Simulation summary

rev-vdW-DF2 gives the elementary step HCOOH* → HCOO* + H* on N(CH$_3$)$_2$-covered Mo(110) with 4.5 preadsorbed N(CH$_3$)$_2$ per nm² (1.12 nm² cell) (remark: the barrier may be too high, as the path starts above the reactants' lowest state; the layer rearranges into a higher form than its reference, and a lower one may exist) a stretched O-H bond length in the TS geometry (bond breaking) of 1.16 Å, an absolute value of the transition-state imaginary frequency, frozen slab of 581 1/cm, a net atomic Bader charges summed over the adsorbate in the transition state of -0.42 e and a change in forward activation energy on including zero-point energy of -0.14 eV.

rev-vdW-DF2 predicts that the reaction HCOOH* → HCOO* + H* on Ru(0001) precovered with 5.9 Cl per nm² (1.02 nm² cell) has a stretched O-H bond length in the TS geometry (bond breaking) of 1.48 Å, an absolute value of the transition-state imaginary frequency, frozen slab of 829 1/cm, a net atomic Bader charges summed over the adsorbate in the transition state of -0.43 e and a change in forward activation energy on including zero-point energy of -0.20 eV.